Task: estimate the transition-state theory on r2SCAN+rVV10 result for the reaction GeH4(g) → GeH3* + H* (dissociative adsorption) at the two atoms of one dimer (bare Si and bare Si) on clean Si(001)-(2×1) (in-plane supercell area 2.36 nm²) (remark: this method missed its lab check on barriers).
Answer: log k (base 10, s⁻¹) referenced to the adsorbed state, T = 800 °C 10.7 and log k (base 10, s⁻¹) referenced to the adsorbed state, T = 1000 °C 10.9

Task: estimate the transition-state theory on ωB97M-V//r2SCAN+rVV10 with a CCSD(T) cluster correction result for the etch step (*O)2SiF2 + HF(g) + NH3(g) → (*O)SiF3 + *OH + NH3(g) (HF breaking the Si-O back bond, with NH3 as the proton's relay; once the site has reacted with 1 HF) on a-SiO2 with 4.1 OH/nm² (Si site, starting bonds (Å): F 1.57, F 1.58, O 1.59, O 1.61, cell 1.45 nm²) (remark: r2SCAN+rVV10 missed its lab check on barriers; a higher saddle may lie on the way; one patch of a glass that a learned potential made; one site of one small amorphous model; the products lie above the transition state; the surface is metastable, as it has a lower form).
Answer: common logarithm of the elementary-step rate constant in s⁻¹ at 25 °C, referenced to the adsorbed state 2.4, common logarithm of the elementary-step rate constant in s⁻¹ at 250 °C, referenced to the adsorbed state 6.6 and common logarithm of the elementary-step rate constant in s⁻¹ at 600 °C, referenced to the adsorbed state 8.9

Q: What does transition-state theory on HSE06-D3(BJ)//r2SCAN+rVV10 give for the reaction SiH3CH3(g) → SiH2CH3* + H* (dissociative adsorption; SiH2CH3 goes to the Ge atom and H to the Si atom) at two bonded surface atoms (bare Si and bare Ge) on otherwise hydrogen-terminated Si(110) surface (in-plane supercell area 1.25 nm²) (remark: r2SCAN+rVV10 missed its lab check on barriers)?
A: The log k (base 10, s⁻¹) referenced to the adsorbed state, T = 800 °C is 10.2 and the log k (base 10, s⁻¹) referenced to the adsorbed state, T = 1000 °C is 10.5.